{"compound": "gaseous LaH2(NH2)", "system": "name: amidodihydridolanthanum", "method": "ωB97X-D3(BJ)", "central atom–ligand distance d(La–H) [angstrom]": 2.160, "La–N interatomic distance [angstrom]": 2.268, "H–La–H valence angle [deg]": 119, "angle subtended at La by H and N [deg]": 115}
{"compound": "gaseous LaH", "system": "name: lanthanum monohydride", "method": "ωB97X-D3(BJ)", "La–H interatomic distance [angstrom]": 2.074}